Simulation summary

When A15 SnMo3 (space group Pm-3n) is calculated with r2SCAN+D3(BJ)-ATM+SOC, the N(E) within ~0.4 eV of EF is 0.551 states/eV per atom.
When Ni2WTiSi2 (space group P21/m) is calculated with r2SCAN, the formation energy per atom is -0.62 eV atom⁻¹.
We ran PBEsol on Cd incorporated on the Ga sublattice (CdGa) (next to 2 As, 1 P and 1 Sb) in Ga6PAs3Sb2 (space group C2) (substitution level 1/24) (remark: doubtful) and found that its substitutional energy is 0.79 eV.
We ran PET-OMat-S (machine-learned potential) on Cu incorporated on the Ir sublattice (CuIr) in iridium monoboride (IrB) (space group Cmcm) (substitution level 1/16) and found that its substitutional energy is 1.92 eV.
When HgCdMgTe3 (space group Cm) is calculated with PBEsol (remark: without LO-TO splitting), the top zone-centre optical mode is 246 cm^-1.
We ran HISS+SOC on the (001) surface plane of SnSrF6 (space group Fm-3m) (d_slab = 13.1 Å) and found that its computed Eg (direct) is 8.666 eV.
We ran PBEsol on Al2CoRu (space group P4/mmm) and found that its N(E) within ~0.4 eV of EF is 0.709 states/eV per atom.
We ran r2SCAN-L on Mg incorporated on the Sc sublattice (MgSc) in Ir3ScB2 (space group P6/mmm) (x_Mg = 11.1%) (remark: doubtful: the cells may differ in a second way, such as a distortion that only some of them made, so their differences needn't come from the stated change) and found that its N(E) within ~0.4 eV of EF is 0.342 states/eV per atom.
We ran r2SCAN on Lu incorporated on the Cd sublattice (LuCd) in B1 cadmium oxide (x_Lu = 25%) (remark: doubtful) and found that its ΔV_atom/V_atom is 3.535 %.
When a 2D sheet of Bi2STeI2 (space group Pm) (N = 2 layers) is calculated with HISS+SOC (remark: doubtful), the E_vac − E_VBM is 6.68 eV.
We ran PBEsol on a neutral N interstitial (N_{i}) in In3RhMg2 (space group Pmma) (24 atoms per supercell) and found that its N(E) within ~0.4 eV of EF is 0.328 states/eV per atom.
When SnCd3S2Se2 (space group Pmm2) is calculated with r2SCAN, the V/N is 22.6 Å³/atom.